Calculations on MnAlO2(BO3) [P-1] with r2SCAN+U (remark: the magnetic order is undecided) yield a net spin moment of 0.00 μ_B/atom.

Calculations on orthorhombic barium cobalt fluoride (BaCoF₄) [Cmc2₁] with r2SCAN+U yield a net spin moment of 0.00 μ_B/atom.

Calculations on rhombohedral barium molybdenum nitride (Ba₂MoN₂) [R-3] with r2SCAN meta-GGA yield a net spin moment of 0.00 μ_B/atom.

Calculations on trigonal nickel carbide (Ni₃C₂) [P-3m1] with r2SCAN meta-GGA yield a net spin moment of 0.00 μ_B/atom.

Calculations on triclinic copper manganese oxide (CuMnO₃) [P1] with r2SCAN+U yield a net spin moment of 0.40 μ_B/atom.

Calculations on tetragonal BaSi₂As₂ [P4₂mc] with r2SCAN meta-GGA yield a net spin moment of 0.00 μ_B/atom.

With r2SCAN+rVV10, we obtain for triclinic FeScGeSe₅ [P-1] a net spin moment of 0.01 μ_B/atom.

Calculations on tetragonal Fe-Ni-Al compound FeNiAl₂ [P4/mmm] with r2SCAN meta-GGA yield a net spin moment of 0.00 μ_B/atom.

With r2SCAN meta-GGA, we obtain for orthorhombic strontium iridium oxide (Sr₃IrO₅) [Immm] a net spin moment of 0.00 μ_B/atom.

Calculations on monoclinic strontium copper manganese oxide (SrCuMn₂O₅) [P2₁/c] with r2SCAN+U yield a net spin moment of 0.00 μ_B/atom.

Calculations on orthorhombic B₆As [Cmcm] with r2SCAN meta-GGA yield a net spin moment of 0.00 μ_B/atom.

With r2SCAN+U, we obtain for monoclinic LiCrB₂O₄F₂ [C2/c] a net spin moment of 0.00 μ_B/atom.